GaLa3 (P21/m, no. 11) by r2SCAN => volume 30.7 Å³ per atom
CdCs3Pu2S6 (C2/m, no. 12) by r2SCAN+rVV10 => volume 28.9 Å³ per atom
InNi6Sc13 (R-3m, no. 166) by r2SCAN => volume 19.2 Å³ per atom
Ga4Pt3RuY2 (P-4m2, no. 115) by r2SCAN => volume 18.2 Å³ per atom
Pd5Ge (Cmmm) by r2SCAN => volume 14.8 Å³ per atom
CsMo2O2(PO4)(P2O7) (P21) by r2SCAN+U => volume 15.7 Å³ per atom
Mo15N16 (Cm, no. 8) by r2SCAN => volume 10.2 Å³ per atom
Cl6Cs2GaY (P21/c, no. 14) by r2SCAN+rVV10 => volume 32.5 Å³ per atom
Ca28Ga11 (Imm2, no. 44) by r2SCAN => volume 30.6 Å³ per atom
FePt6Y (P4/mmm, no. 123) by r2SCAN => volume 16.0 Å³ per atom
CaGaIrY (Amm2, no. 38) by r2SCAN => volume 23.2 Å³ per atom
CrSe4Ti (P2/m, no. 10) by r2SCAN+rVV10 => volume 21.1 Å³ per atom